* hexagonal Rb₃As in P6₃/mmc, hexagonal, conduction electrons: r2SCAN with spin–orbit coupling (remark: The undoped crystal's own electrons and holes change the coefficient by 10 μV/K or more up to 10¹⁸ per cm³ at 300 K, up to 10¹⁹ at 600 K and up to 10¹⁹ at 900 K, and the second set's often at heavier doping and lower temperature too. Those values hang on the gap, and on giving electrons and holes the same relaxation time. r2SCAN usually makes a gap too narrow. HSE06 gives these bands a gap of 0.39 eV) S (900 K, doping 1e+18 cm⁻³) -127 μV/K, S (900 K, doping 1e+19 cm⁻³) -126 μV/K, S (900 K, doping 1e+20 cm⁻³) -87 μV/K
* orthorhombic PbTi₂O₅ in Pmmn, orthorhombic, hole transport: r2SCAN with spin–orbit coupling (S²σ/τ)_max at T = 300 K 10 ×10¹⁰ W/(m K² s), (S²σ/τ)_max at T = 600 K 23 ×10¹⁰ W/(m K² s), (S²σ/τ)_max at T = 900 K 31 ×10¹⁰ W/(m K² s)